Within LDA (VWN), BiNiPd6 in P4/mmm is found to have a net magnetic moment μ of 0.13 μB per atom.
Within r²SCAN, Co3AsO8 in R-3m (at 5 GPa) is found to have a cell parameter a of 5.521 Å, a lattice parameter c of 13.57 Å, a ρ of 5.281 g/cm^3, a mean NN distance of 1.840 Å, a shortest O–neighbor distance in the first coordination shell of 1.830 Å and a longest O bond length in the first coordination shell of 1.886 Å.